DFT results

N₂S₃Sc₂Zr₂ (R-3m) was studied in r2SCAN, from the optical spectrum, where its plasma frequency of the conduction electrons equals 2.01 eV.
Within r2SCAN+rVV10, Pb3SnS3I2 (P3m1) is found to have a net magnetic moment μ of 0.0 μ_B/atom.